Simulation summary

compound; case; functional; remark; core-level Al 2p3/2 binding-energy shift (relative to Al bonded to 3 Cl in gaseous AlCl3) [eV]; initial-state part of the Al 2p3/2 shift (relative to Al bonded to 3 Cl in gaseous AlCl3) [eV]; final-state (screening) part of the Al 2p3/2 shift (relative to Al bonded to 3 Cl in gaseous AlCl3) [eV]
AlN(0001), with OH on three in four of the top Al atoms and H2O on the rest; Al atom (bonded to 3 Cl, and to 3 O of the surface) of intact adsorbed AlCl3, coverage 1.00 per nm²; r²SCAN ΔSCF on r²SCAN+rVV10 geometries; "not checked against measurements; the slab has an unscreened polarization field; the surface is metastable, as it has a lower form; a bond of the surface opens"; -3.30; -2.09; -1.21